Compound & Case & Functional & Remark & 0 K thermochemical threshold energy [eV] \\
\hline
dissociative ionization of gaseous Zn(OH) to Zn + OH⁺ + 2 e⁻ by electron impact & - & ωB97M-V//ωB97X-D3(BJ) & not checked against measurements & 14.72 \\
electron-induced dipolar dissociation of gaseous SnOI$_2$ into O⁻ and rearranged SnI$_2$⁺ & - & B2GP-PLYP-D3(BJ)//ωB97X-D3(BJ) & not checked against measurements & 9.83 \\
gas-phase dissociative ionization e⁻ + CuEt → Cu⁺ + C2H5 + 2 e⁻ & - & CCSD(T)//ωB97X-D3(BJ) & not checked against measurements & 10.06 \\
gas-phase dissociative electron attachment e⁻ + SbMe2(SMe) → SbMe2⁻ + SMe & - & r²SCAN-D4//ωB97X-D3(BJ) & not checked against measurements & 1.69 \\
the gas-phase ion-pair formation e⁻ + CoCl2(C2H4) → CoCl2⁻ + C2H4⁺ + e⁻ & - & CCSD(T)//ωB97X-D3(BJ) & not checked against measurements & 8.57 \\
electron-induced dipolar dissociation of gaseous Si(CF$_3$)F into SiF⁺ and CF$_3$⁻ & - & r²SCAN-D4//ωB97X-D3(BJ) & not checked against measurements & 8.83 \\
electron-impact dissociative attachment of RuCl3 gas forming RuCl2 and Cl⁻ & - & B2GP-PLYP-D3(BJ)//ωB97X-D3(BJ) & not checked against measurements & -1.09 \\
reaction C$_2$F$_3$Br(g) + e⁻ → CFBr⁻(g) + CF$_2$(g) & parent molecule: bromotrifluoroethylene & r²SCAN-D4//ωB97X-D3(BJ) & not checked against measurements & 2.25 \\
gas-phase electron–WHCl$_3$ collision process yielding the WCl$_3$⁺ fragment ion, a neutral H atom and 2 free electrons & - & B2GP-PLYP-D3(BJ)//ωB97X-D3(BJ) & not checked against measurements; a ground state's spin is unsure & 10.93 \\
gas-phase dissociative electron attachment e⁻ + Br2 → Br⁻ + Br & parent molecule: bromine & PBE0-D3(BJ)//ωB97X-D3(BJ) & not checked against measurements & -1.29 \\
gas-phase dissociative ionization e⁻ + GaH3(PMe3) → GaH2(PMe3)⁺ + H + 2 e⁻ & - & r²SCAN-D4//ωB97X-D3(BJ) & not checked against measurements & 8.69 \\
gas-phase electron-impact dissociative ionization e + GaBr$_3$(C$_2$H$_4$) → GaBr$_3$⁺ + C$_2$H$_4$ + 2e & - & PBE0-D3(BJ)//ωB97X-D3(BJ) & not checked against measurements & 10.65 \\
gas-phase dissociative electron attachment e⁻ + GeMe2I2 → GeMe2I + I⁻ & - & r²SCAN-D4//ωB97X-D3(BJ) & not checked against measurements & -0.16 \\
gas-phase dissociative ionization e⁻ + MoCp2(OH)2 → MoCp2(OH) + OH⁺ + 2 e⁻ & - & B2GP-PLYP-D3(BJ)//ωB97X-D3(BJ) & not checked against measurements & 16.00 \\
appearance of Cl⁺ from gaseous GaFCl under electron impact (co-products: GaF + 2 e⁻) & - & PBE0-D3(BJ)//ωB97X-D3(BJ) & not checked against measurements & 14.92 \\
the gas-phase dissociative electron attachment e⁻ + Ir(C5Me5)(CO)2 → Ir(CO)2⁻ + C5Me5 & - & PBE0-D3(BJ)//ωB97X-D3(BJ) & not checked against measurements & 2.10 \\